Simulation summary

DFT (PBE) run on NaLiTa2O6 [R3] finished: mean electron mass = 0.81 electron masses
CHGNet 0.3.0 (machine-learned potential) run on HfTiO₄ [P-4m2] finished: volume = 10.8 Å³ per atom
DFT-LDA run on corundum V₂O₃ [R-3c] finished: net moment = 0.37 μB per atom
DFT (PBE) run on Cd2Zn [P63/mmc], at 6 GPa finished: lattice constant a = 4.709 Å, lattice constant c = 5.832 Å, density = 8.604 g/cm³, mean distance to the nearest neighbour = 2.785 Å, mean distance from the Zn site to its 11 nearest neighbours = 2.955 Å